| Compound | Symmetry | Theory | Lattice constant a [Å] | Lattice constant b [Å] | Lattice constant c [Å] | Density [g/cm³] | Mean distance to the nearest neighbour [Å] | Β of the conventional cell [°] |
|---|---|---|---|---|---|---|---|---|
| MgZnHg4Se4Te2 | Cm | DFT (r2SCAN) | 7.563 | 13.14 | 7.156 | 6.831 | 2.595 | 90.18 |